Simulation summary

We ran r²SCAN on hexagonal RbTlSc2Te4 in P-6m2 and found that its volume per atom is 33.1 Å^3/atom.
When rhombohedral Ti2Ag5 in R-3m is calculated with PET-OMat-S (machine-learned potential), the volume per atom is 17.7 Å^3/atom.